Simulation summary

amorphous silver-germanium-tellurium (13 at.% Ag, 16 at.% Ge and 71 at.% Te) | r²SCAN+rVV10 (remark: a learned potential made the glass; its conductivities tend to be high) | Cahill–Pohl κ_min at 300 K 0.28 W/mK | high-temperature limit of the Cahill-Pohl minimum thermal conductivity 0.29 W/mK | longitudinal speed of sound 2.50 km/s | transverse sound velocity 1.34 km/s